Calculated properties

Task: estimate the CHGNet 0.3.0 (machine-learned potential) result for lanthanum monoselenide (LaSe) (space group Fm-3m) (on the lattice of LaS).
Answer: shear modulus (Hill average) 17.44 GPa, Young's modulus (Hill average) 49.76 GPa, elastic constant C11 211.8 GPa, elastic constant C12 63.58 GPa, elastic constant C44 2.34 GPa and Poisson's ratio (Hill average) 0.427

Task: estimate the DFT-LDA result for rock-salt InN (space group Fm-3m).
Answer: shear modulus (Hill average) 108.3 GPa, Young's modulus (Hill average) 271.8 GPa, elastic constant C11 302.2 GPa, elastic constant C12 125.8 GPa and elastic constant C44 124.3 GPa